First-principles data

| compound | space group | system | method | result |
|---|---|---|---|---|
| BaTl₂ | Imma, orthorhombic | - | PBEsol | density of states within about 0.2 eV of the Fermi level 0.308 states/eV per atom |
| Ti₂TaMo₃ | Cmmm, orthorhombic | +2% uniaxial strain along [100] | HSE06 | density of states within about 0.2 eV of the Fermi level 1.055 states/eV per atom |
| MoRu₂Ni | P-6m2, hexagonal | at 6 GPa | r2SCAN+rVV10 | density of states within about 0.2 eV of the Fermi level 1.212 states/eV per atom; mean Fermi velocity 3.335 10⁵ m/s |
| NbAl | Fd-3m, cubic | on the lattice of WAl | HSE06 | density of states within about 0.2 eV of the Fermi level 0.456 states/eV per atom |